{"formula": "perovskite SrZrO3 with 1 La_Sr and 1 Na_Sr substitutions in 8 formula units", "case": "lowest arrangement found, stress-free, space group Pm", "xc": "DD-PBE0 on r2SCAN+rVV10 geometries", "remark": "not checked against measurements", "calculated band gap [eV]": 5.86}
{"formula": "RP-structured Ba4Ti3O10", "case": "(001) film at +2% biaxial strain, space group Fmm2", "xc": "HSE06 on r2SCAN+rVV10 geometries", "remark": "not checked against measurements", "calculated band gap [eV]": 4.02}
{"formula": "rocksalt-structured AlN with 12.5% of its cation sites taken by Be and 12.5% by Hf", "case": "stress-free, one quasi-random Al36Be6Hf6N48 cell", "xc": "PBEsol", "remark": "the same calculation in HSE06 missed its lab check", "calculated band gap (counting any defect levels) [eV]": 2.10}
{"formula": "tetragonal polymorph of ZrO2 (P42/nmc)", "case": "clamped to the polar phase's (011) plane at +2% biaxial strain, in its own lowest orientation", "xc": "HSE06 on r2SCAN+rVV10 geometries", "remark": "not checked against measurements", "calculated band gap [eV]": 5.74}
{"formula": "non-polar orthorhombic HfO2 (space group Pbcn) co-doped with 6.25 cat.% Si and 6.25 cat.% Sn", "case": "stress-free, one quasi-random Hf28Si2Sn2O64 cell", "xc": "r2SCAN+rVV10", "remark": "not checked against measurements", "calculated band gap (counting any defect levels) [eV]": 4.73}
{"formula": "polar orthorhombic (Pca21) Hf0.5Zr0.5O2 with C on 1.56% of the anion sites and compensating vacancies on 1.56% of the O sites", "case": "stress-free, one quasi-random Hf16Zr16CO62 cell, uniform polarization reversal with oxygen crossing the cation planes, through Pbcm", "xc": "HSE06 on r2SCAN+rVV10 geometries", "calculated band gap (at the transition state) [eV]": 2.68}
{"formula": "scandium-doped o-HfO2 (Pbcn), dopant content 6.25% of cation sites, compensating oxygen-vacancy content 1.56% of oxygen sites", "case": "clamped to the polar phase's (001) plane at -1% biaxial strain, in its own lowest orientation, one quasi-random Hf30Sc2O63 cell", "xc": "HSE06 on r2SCAN+rVV10 geometries", "remark": "not checked against measurements", "calculated band gap (counting any defect levels) [eV]": 5.44}
{"formula": "non-polar orthorhombic HfO2 (space group Pbcn) co-doped with 3.12 cat.% Ba and 3.12 cat.% Mo", "case": "stress-free, one quasi-random Hf30BaMoO64 cell", "xc": "HSE06 on r2SCAN+rVV10 geometries", "remark": "not checked against measurements", "calculated band gap (counting any defect levels) [eV]": 3.48}
{"formula": "polar orthorhombic (Pca21) HfO2 with Sc on 9.38% of the cation sites and P on 9.38% of the cation sites", "case": "stress-free, one quasi-random Hf26Sc3P3O64 cell, lowest unconstrained path found for polarization reversal in 32 formula units", "xc": "HSE06 on r2SCAN+rVV10 geometries", "remark": "the saddle is unconfirmed", "calculated band gap (at the transition state) [eV]": 5.05}
{"formula": "Ba:Hf0.5Zr0.5O2 in the antipolar Pbca phase, 3.12 cation% Ba, with compensating V_O on 1.56% of O sites", "case": "clamped to the polar phase's (001) plane at +3% biaxial strain, in its own lowest orientation, one quasi-random Zr16Hf15BaO63 cell", "xc": "HSE06 on r2SCAN+rVV10 geometries", "remark": "not checked against measurements", "calculated band gap (counting any defect levels) [eV]": 5.44}
{"formula": "Sb-substituted wurtzite AlN (4.17% cation-site substitution)", "case": "stress-free, one quasi-random Al46Sb2N48 cell", "xc": "HSE06 on r2SCAN+rVV10 geometries", "remark": "this method missed its lab check", "calculated band gap (counting any defect levels) [eV]": 2.97}
{"formula": "Eu:Hf0.5Zr0.5O2 in the antipolar Pbca phase, 12.5 cation% Eu, with compensating V_O on 3.12% of O sites", "case": "stress-free, one quasi-random Hf14Zr14Eu4O62 cell", "xc": "HSE06 on r2SCAN+rVV10 geometries", "remark": "not checked against measurements; 4f levels left out", "calculated band gap (counting any defect levels) [eV]": 5.27}
{"formula": "bilayer of GaSe-type In2SSe (S-In-In-Se from the bottom) in AbbA CbbC stacking", "case": "sites lettered from the bottom, anions in capitals", "xc": "optB86b-vdW", "remark": "not checked against measurements", "calculated band gap [eV]": 1.12}
{"formula": "polar orthorhombic (Pca21) ZrO2 with C on 1.56% of the anion sites and compensating vacancies on 1.56% of the O sites", "case": "stress-free, Zr32CO62 cell, uniform polarization reversal through the tetragonal structure", "xc": "HSE06 on r2SCAN+rVV10 geometries", "calculated band gap (at the transition state) [eV]": 3.92}
{"formula": "AlN:Mg,Ti (16.7 and 16.7 cat%, respectively), layered hexagonal structure with the layers fixed flat", "case": "clamped to the wurtzite phase's (0001) plane at -2% biaxial strain, one quasi-random Al32Mg8Ti8N48 cell", "xc": "r2SCAN+rVV10", "remark": "the same calculation in HSE06 missed its lab check", "calculated band gap (counting any defect levels) [eV]": 0.71}
{"formula": "antipolar orthorhombic (Pbca) Hf0.5Zr0.5O2", "case": "clamped to the polar phase's (101) plane at +2% biaxial strain, in its own lowest orientation, one quasi-random Hf16Zr16O64 cell", "xc": "LDA", "remark": "not checked against measurements", "calculated band gap [eV]": 3.84}
{"formula": "perovskite BaZrO3 with 1 Ce for Zr in 8 formula units", "case": "stress-free, space group R-3", "xc": "HSE06 on r2SCAN+rVV10 geometries", "remark": "not checked against measurements", "calculated band gap [eV]": 4.51}
{"formula": "bilayer of ZrSSe (S-Zr-Se from the bottom) on HfSe2 in AbC AcB stacking", "case": "sites lettered from the bottom, anions in capitals, strained to a common lattice", "xc": "r2SCAN+rVV10", "remark": "not checked against measurements", "calculated band gap [eV]": 0.73}
{"formula": "AlS/PtS2 bilayer with AlS in the GaSe structure on top, antiparallel, AbC BaaB stacking", "case": "sites lettered from the bottom, anions in capitals, strained to a common lattice", "xc": "HSE06 on r2SCAN+rVV10 geometries", "remark": "not checked against measurements", "calculated band gap [eV]": 2.27}
{"formula": "w-ZnO with 2.08% Zr and 2.08% compensating vacancies on the cation sublattice", "case": "stress-free, one quasi-random Zn46ZrO48 cell", "xc": "HSE06 on r2SCAN+rVV10 geometries", "remark": "this method missed its lab check", "calculated band gap (counting any defect levels) [eV]": 2.37}
{"formula": "Sn-doped antipolar orthorhombic Pbca ZrO2 with 6.25% of the cation sites occupied by Sn", "case": "clamped to the polar phase's (001) plane at +2% biaxial strain, in its own lowest orientation, one quasi-random Zr30Sn2O64 cell", "xc": "HSE06 on r2SCAN+rVV10 geometries", "remark": "not checked against measurements", "calculated band gap (counting any defect levels) [eV]": 5.19}
{"formula": "w-AlN with 6.25% Hf and 2.08% compensating vacancies on the cation sublattice", "case": "(0001) film at 0% biaxial strain, one quasi-random Al44Hf3N48 cell, uniform polarization reversal through the layered hexagonal structure", "xc": "HSE06 on r2SCAN+rVV10 geometries", "calculated band gap (at the transition state) [eV]": 3.91}
{"formula": "α-In2Se3-prototype monolayer GaInS2Se (top to bottom S-In-Se-Ga-S)", "case": "the polar form is the one with its fourfold metal below, in the reversed form with its fourfold metal above, on the polar form's lattice", "xc": "PBEsol", "remark": "not checked against measurements", "calculated band gap [eV]": 1.00}
{"formula": "indium-doped o-HfO2 (Pbcn), dopant content 6.25% of cation sites, compensating oxygen-vacancy content 1.56% of oxygen sites", "case": "clamped to the polar phase's (001) plane at 0% biaxial strain, in its own lowest orientation, one quasi-random Hf30In2O63 cell", "xc": "r2SCAN+rVV10", "remark": "not checked against measurements", "calculated band gap (counting any defect levels) [eV]": 3.64}
{"formula": "Hf0.5Zr0.5O2 in the centrosymmetric orthorhombic Pbcn structure with lanthanum substituting for 6.25% of the cations and hydrogen for 3.12% of the anions", "case": "stress-free, one quasi-random Hf15Zr15La2O62H2 cell", "xc": "r2SCAN", "remark": "not checked against measurements", "calculated band gap (counting any defect levels) [eV]": 4.76}
{"formula": "(Sr, Ti)-codoped w-AlN with Sr on 12.5% and Ti on 12.5% of cation sites", "case": "stress-free, one quasi-random Al36Sr6Ti6N48 cell, uniform polarization reversal through the layered hexagonal structure", "xc": "HSE06 on r2SCAN+rVV10 geometries", "calculated band gap (at the transition state) [eV]": 2.49}
{"formula": "polar orthorhombic (Pca21) Hf0.5Zr0.5O2 with uncompensated vacancies on 1.56% of the O sites", "case": "(001) film at 0% biaxial strain, one quasi-random Hf16Zr16O63 cell, uniform polarization reversal through the tetragonal structure", "xc": "HSE06 on r2SCAN+rVV10 geometries", "calculated band gap (at the transition state) [eV]": 2.32}
{"formula": "zb-GaN:Be,Hf with Be on 16.7% and Hf on 16.7% of cation sites", "case": "stress-free, one quasi-random Ga32Be8Hf8N48 cell", "xc": "LDA", "remark": "the same calculation in HSE06 missed its lab check", "calculated band gap (counting any defect levels) [eV]": 2.40}
{"formula": "Be-substituted polar orthorhombic ZrO2 with Be on 3.12% of cation sites and 1.56% of the O sites vacant to compensate it", "case": "(111) film at -2% biaxial strain, one quasi-random Zr31BeO63 cell, uniform polarization reversal with oxygen crossing the cation planes, through Pbcm", "xc": "HSE06 on r2SCAN+rVV10 geometries", "calculated band gap (at the transition state) [eV]": 4.69}
{"formula": "polar o-ZrO2 co-doped on the cation sublattice with Y (6.25%) and V (6.25%)", "case": "stress-free, one quasi-random Zr28Y2V2O64 cell, lowest unconstrained path found for polarization reversal in 32 formula units", "xc": "HSE06 on r2SCAN+rVV10 geometries", "calculated band gap (at the transition state) [eV]": 3.65}
{"formula": "polar o-HfO2 co-doped on the cation sublattice with La (3.12%) and P (3.12%)", "case": "stress-free, one quasi-random Hf30LaPO64 cell, uniform polarization reversal with oxygen crossing the cation planes, through Pbcm", "xc": "HSE06 on r2SCAN+rVV10 geometries", "calculated band gap (at the transition state) [eV]": 5.64}
{"formula": "rocksalt-structured GaN with 8.33% of its cation sites taken by Li and 16.7% by Si", "case": "stress-free, one quasi-random Ga36Si8Li4N48 cell", "xc": "r2SCAN", "remark": "the same calculation in HSE06 missed its lab check", "calculated band gap (counting any defect levels) [eV]": 1.68}